| Compound | System | Theory | Remark | Result |
|---|---|---|---|---|
| bare Mo(110) | reaction Ru(EtCp)2 → C14H17Ru* + H* (by C-H scission; Ru(EtCp)2 = bis(ethylcyclopentadienyl)ruthenium) at a full inhibitor layer of butanethiol (bound by BuSH → C4H9S* + ½ H2; 5.9 per nm²), 1.54 nm² cell, gas at 10 Pa | transition-state theory on rev-vdW-DF2//r2SCAN+rVV10 | not checked against measurements; from a constrained structure, not a true saddle; the final products' energy is unknown; the inhibitors move aside, over an unknown barrier; with estimated vibrations | log10 of the net rate per site in s⁻¹, ignoring competing reactions (150 °C) -51.2; log10 of the net rate per site in s⁻¹, ignoring competing reactions (250 °C) -41.8; log10 of the net rate per site in s⁻¹, ignoring competing reactions (350 °C) -35.3 |
| a-Si₃N₄ surface bearing 4.3 NH₂ groups and 4.3 NH groups per nm² | reaction C3H7Cl2Si* + H* → C3H8 + Cl2Si* at a full inhibitor layer of trichloro(propyl)silane (bound by Si(nPr)Cl3 + H* → SiC3H7Cl2* + HCl; 2.6 per nm²), supercell area of 1.16 nm² | transition-state theory on optB88-vdW//r2SCAN+rVV10 | r2SCAN+rVV10 missed its lab check on layers' densities and losses; its edge-sharing tetrahedra may be unusually reactive; one patch of a glass that a learned potential made; the loss may only thin the layer; the slab has a lower form; with estimated vibrations | log10 of the net rate per site in s⁻¹, ignoring competing reactions (150 °C) -25.2; log10 of the net rate per site in s⁻¹, ignoring competing reactions (250 °C) -17.8; log10 of the net rate per site in s⁻¹, ignoring competing reactions (350 °C) -12.8; log10 of the net rate per site in s⁻¹, ignoring competing reactions (450 °C) -9.2 |
| amorphous Al2O3 with 7.2 OH per nm² | reaction [C6H6N]* + AlMe2(OiPr) → Me* + [C6H6N]AlMe(OiPr) (AlMe2(OiPr) = isopropoxodimethylaluminium) at a full inhibitor layer of aniline (bound by aniline + OH* → C6H6N* + H2O; 4.5 per nm²), 1.11 nm² cell, gas at 10 Pa | transition-state theory on HSE06-D3(BJ)//r2SCAN+rVV10 | not checked against measurements; a higher saddle may lie on the way; an unconfirmed saddle; one patch of a glass that a learned potential made; the slab has a lower form; with estimated vibrations | log10 of the net rate per site in s⁻¹, ignoring competing reactions (150 °C) -32.7; log10 of the net rate per site in s⁻¹, ignoring competing reactions (250 °C) -27.5; log10 of the net rate per site in s⁻¹, ignoring competing reactions (350 °C) -23.9 |
| amorphous HfO₂ surface with an OH density of 6.7 nm⁻² | reaction [C2H3O2]* + HfCp2Me2 → Me* + [C2H3O2]Hf(C5H5)2Me* (HfCp2Me2 = bis(cyclopentadienyl)dimethylhafnium) at a full inhibitor layer of acetic acid (bound by AcOH + OH* → C2H3O2* + H2O; 6.7 per nm²), less one molecule per cell,, 10 Pa gas pressure, 1.19 nm² cell | transition-state theory on HSE06-D3(BJ)//r2SCAN+rVV10 | not checked against measurements; an unconfirmed saddle; one patch of a glass that a learned potential made; the product can fall back, so it assumes a further step that takes 1 s; with estimated vibrations | log10 of the net rate per site in s⁻¹, ignoring competing reactions (150 °C) -22.6; log10 of the net rate per site in s⁻¹, ignoring competing reactions (250 °C) -21.2; log10 of the net rate per site in s⁻¹, ignoring competing reactions (350 °C) -20.3 |
| bare (0001) face of ruthenium | reaction [C5H6O2]H* + Hf(OtBu)4 → [C5H6O2]Hf(OtBu)3* + tBuOH (Hf(OtBu)4 = tetrakis(tert-butoxo)hafnium) at a full inhibitor layer of acetylacetone (enol) (bound by Hacac → C5H7O2* + ½ H2; 2.5 per nm²), 10 Pa gas pressure, 1.57 nm² cell | transition-state theory on rev-vdW-DF2//r2SCAN+rVV10 | not checked against measurements; with estimated vibrations | log10 of the net rate per site in s⁻¹, ignoring competing reactions (150 °C) -8.7; log10 of the net rate per site in s⁻¹, ignoring competing reactions (250 °C) -7.8; log10 of the net rate per site in s⁻¹, ignoring competing reactions (350 °C) -7.2 |
| bare TiN(100) | reaction Ru(dmbd)(CO)3 → Ru(CO)3* + dmbd* (Ru(dmbd)(CO)3 = tricarbonyl(2,3-dimethylbutadiene)ruthenium) at a full inhibitor layer of acetylacetone (enol) (bound by Hacac → C5H7O2* + ½ H2; 3.4 per nm²), less one molecule per cell,, 1.78 nm² cell, gas at 10 Pa | transition-state theory on optB88-vdW//r2SCAN+rVV10 | not checked against measurements; from a constrained structure, not a true saddle; its electronic state is in doubt; the final products' energy is unknown; with estimated vibrations | log10 of the net rate per site in s⁻¹, ignoring competing reactions (150 °C) -29.5; log10 of the net rate per site in s⁻¹, ignoring competing reactions (250 °C) -24.5; log10 of the net rate per site in s⁻¹, ignoring competing reactions (350 °C) -21.1 |
| bare (110) face of tungsten | reaction Hf(OtBu)4 → Hf(OtBu)3* + OtBu* (Hf(OtBu)4 = tetrakis(tert-butoxo)hafnium) at a full inhibitor layer of butylphosphonic acid (bound by BuPO3H2 → PC4H10O3* + ½ H2; 5.4 per nm²), less one molecule per cell,, 10 Pa gas pressure, 1.48 nm² cell | transition-state theory on r2SCAN+rVV10 | not checked against measurements; a surface atom is drawn up, over an unknown barrier; from a constrained structure, not a true saddle; the final products' energy is unknown; the inhibitors move aside, over an unknown barrier; the reference layer relaxed to a lower form; with estimated vibrations | log10 of the net rate per site in s⁻¹, ignoring competing reactions (150 °C) -120.0; log10 of the net rate per site in s⁻¹, ignoring competing reactions (250 °C) -98.5; log10 of the net rate per site in s⁻¹, ignoring competing reactions (350 °C) -83.8 |
| amorphous SiO₂ surface with an OH density of 4.1 nm⁻² | reaction WF6 → WF5* + F* (opening one of the surface's Si-O bonds), 10 Pa gas pressure, 1.45 nm² cell | transition-state theory on HSE06-D3(BJ)//r2SCAN+rVV10 | r2SCAN+rVV10 missed its lab check on sticking probabilities; one patch of a glass that a learned potential made; the product can fall back, so it assumes a further step that takes 1 s; the slab has a lower form; with estimated vibrations | log10 of the net rate per site in s⁻¹, ignoring competing reactions (150 °C) -6.4; log10 of the net rate per site in s⁻¹, ignoring competing reactions (250 °C) -5.4; log10 of the net rate per site in s⁻¹, ignoring competing reactions (350 °C) -5.4; log10 of the net rate per site in s⁻¹, ignoring competing reactions (450 °C) -6.6 |
| amorphous WO₃ slab with a surface OH density of 4.1 per nm², modeling the native oxide on tungsten | reaction MoCl5 → MoCl4* + Cl* at a full inhibitor layer of bis(dimethylamino)dimethylsilane (bound by SiMe2(NMe2)2 + 2 H* → SiC4H13N* + C2H7N; 2.0 per nm²), 10 Pa gas pressure, 1.46 nm² cell | transition-state theory on HSE06-D3(BJ)//r2SCAN+rVV10 | not checked against measurements; a product has no bond to the surface, and might desorb; from a constrained structure, not a true saddle; one patch of a glass that a learned potential made; other bonds change too; the product can fall back, so it assumes a further step that takes 1 s; the reference layer relaxed to a lower form; with estimated vibrations | log10 of the net rate per site in s⁻¹, ignoring competing reactions (250 °C) 0.4; log10 of the net rate per site in s⁻¹, ignoring competing reactions (400 °C) -2.7; log10 of the net rate per site in s⁻¹, ignoring competing reactions (550 °C) -4.7 |
| amorphous Ta₂O₅ surface with an OH density of 4.7 nm⁻² | reaction Ru(tmm)(CO)3 → Ru(tmm)(CO)2* + CO (Ru(tmm)(CO)3 = tricarbonyl(trimethylenemethane)ruthenium), 10 Pa gas pressure, 1.27 nm² cell | transition-state theory on ωB97M-V//r2SCAN+rVV10 | r2SCAN+rVV10 missed its lab check on sticking probabilities; one patch of a glass that a learned potential made; the slab has a lower form | log10 of the net rate per site in s⁻¹, ignoring competing reactions (150 °C) -9.1; log10 of the net rate per site in s⁻¹, ignoring competing reactions (250 °C) -7.6; log10 of the net rate per site in s⁻¹, ignoring competing reactions (350 °C) -6.5; log10 of the net rate per site in s⁻¹, ignoring competing reactions (450 °C) -5.7 |
| bare Cu(111) | reaction Ru(tmm)(CO)3 → Ru(tmm)(CO)2* + CO* (Ru(tmm)(CO)3 = tricarbonyl(trimethylenemethane)ruthenium) at a full inhibitor layer of butylphosphonic acid (bound by BuPO3H2 → PC4H10O3* + ½ H2; 5.4 per nm²), 1.48 nm² cell, gas at 10 Pa | transition-state theory on optB88-vdW//r2SCAN+rVV10 | not checked against measurements; a higher saddle may lie on the way; a product has no bond to the surface, and might desorb; a surface atom is drawn up, over an unknown barrier; an unconfirmed saddle; the inhibitors move aside, over an unknown barrier; the product can fall back, so it assumes a further step that takes 1 s; with estimated vibrations | log10 of the net rate per site in s⁻¹, ignoring competing reactions (150 °C) -36.6; log10 of the net rate per site in s⁻¹, ignoring competing reactions (250 °C) -32.1; log10 of the net rate per site in s⁻¹, ignoring competing reactions (350 °C) -29.1 |